Calculated properties

formula & case & functional & remark & shortest Al-Co distance (adsorbate Al, surface Co) [Å] & shortest bond between an Al atom of the adsorbate and an Al atom of the surface [Å] & shortest H-Co distance (adsorbate H, surface Co) [Å] & Al-C bond length of the adsorbed species [Å] & Al-H bond length of the adsorbed species [Å] \\
\hline
AlH(CH3)2/CoAl(110) adsorption system (Al/Co-terminated, 6.6 CH3/nm² preadsorbed) & lateral cell area: 0.91 nm² & rev-vdW-DF2 & the layer rearranges into a higher form than its reference, and a lower one may exist & 2.51 & 2.92 & 1.53 & 2.00 & 1.87 \\